## Sc$_{6}$GaTe$_{2}$ (space group P-62m, #189), neutral Te vacancy defect, 27-atom cell, from the pure elements
PBEsol results
ΔE$_{f}$: 4.3 eV

## 2H-WSSe, neutral interstitial W, 24-atom cell, from the pure elements
LDA results
remark: doubtful: it includes the strain energy of another functional's geometry
ΔE$_{f}$: 4.0 eV

## TaNbSSe$_{3}$ (space group P3m1, #156), neutral S antisite on the Ta site (next to 6 Se), 36-atom cell, from the pure elements
PBE+D3(BJ) results
ΔE$_{f}$: 3.9 eV

## GeSi3O8 (space group Cmmm), neutral Ge-on-Si antisite (site 1 of 2), 24-atom cell, from the pure elements
PBEsol results
remark: doubtful: it includes the strain energy of another functional's geometry
ΔE$_{f}$: 3.5 eV

## Be3ZnO3Se (space group Pm), neutral Zn vacancy, 32-atom cell, from the pure elements
PET-MAD-S 1.6 (machine-learned potential) results
ΔE$_{f}$: 0.9 eV

## BST50 (BaSrTi$_{2}$O$_{6}$) (space group R3m, #160), neutral O vacancy defect (6-fold site), 30-atom cell, from the pure elements
PBE results
ΔE$_{f}$: 5.2 eV

## LiAuO (space group Cmme, #67), neutral Li vacancy defect, 24-atom cell, from the pure elements
PBEsol results
ΔE$_{f}$: 3.2 eV

## GaInN$_{2}$ (space group P3m1, #156), neutral N vacancy defect (next to 3 Ga and 1 In), 36-atom cell, from the pure elements
LDA results
remark: doubtful: it includes the strain energy of another functional's geometry
ΔE$_{f}$: 3.4 eV